* amorphous InGaZnO4 of low density (5.24 g/cm³), Zn atom (neighbours O at 1.97, 2.02, 2.04 and 2.09 Å; H at 1.74 Å; nearest metal In at 2.99 Å; 1.74 Å from the defect) at interstitial H (charge 0; as H on metal; nearest metals Zn at 1.7 Å, Zn at 2.3 Å, Zn at 2.9 Å, Ga at 3.1 Å and In at 3.4 Å): LAK on r2SCAN geometries (remark: a learned potential made the glass; the isotropic part lacks core polarization; this form is never the stable one in HSE06) a_iso(⁶⁷Zn) -8.4 MHz, smallest-magnitude ⁶⁷Zn A-tensor principal component -13.4 MHz, ⁶⁷Zn hyperfine tensor eigenvalue of second-largest magnitude 14.0 MHz, principal ⁶⁷Zn HFCC (largest in magnitude) -25.7 MHz